compound & space group & system & functional & remark & result \\
\hline
Cu4O3 & I41/amd & Mo substituting for Cu (2-fold site), 1 in 16 & DFT-HSE06 & doubtful: the cells may be in different spin or electronic states, so their differences needn't come from the stated change & net spin magnetisation per cell 10.99 μB \\
orthorhombic ordered In0.25Ga0.25Al0.5P & P222_1 & zinc incorporated on the gallium sublattice, 1 of 4 replaced & DFT-PBEsol & doubtful & net spin magnetisation per cell 0.079 μB; maximum local spin moment 0.011 μB \\
orthorhombic SnTeS4 & Pmn2_1 & bismuth incorporated on the tellurium sublattice, 1 of 4 replaced & rVV10 & doubtful & net spin magnetisation per cell 0.434 μB; maximum local spin moment 0.061 μB \\
tetragonal perovskite SrHfO3 & - & tungsten incorporated on the hafnium sublattice, 1 of 6 replaced & r2SCAN+D3(BJ)-ATM & - & net spin magnetisation per cell 2 μB; maximum local spin moment 0.993 μB \\
Ga4Al4Te3Se5 & P3m1 & Sb substituting for Se (site 2 of 5), 1 in 20 & r2SCAN+D3(BJ) & - & net spin magnetisation per cell 1 μB; maximum local spin moment 0.181 μB \\
AlCl3 & - & zinc incorporated on the aluminum sublattice in a sheet, 1 of 8 replaced & mBEEF & - & net spin magnetisation per cell 1 μB; maximum local spin moment 0.091 μB \\
defect chalcopyrite MnGa2S4 & - & lead incorporated on the gallium sublattice (site 1 of 2), 1 of 10 replaced & DFT (LDA) & - & net spin magnetisation per cell 24 μB; maximum local spin moment 4.083 μB \\
triclinic BaCdP2O7 & P-1 & cesium incorporated on the barium sublattice, 1 of 4 replaced & PBEsol+D3(BJ) & - & net spin magnetisation per cell 1 μB; maximum local spin moment 0.210 μB \\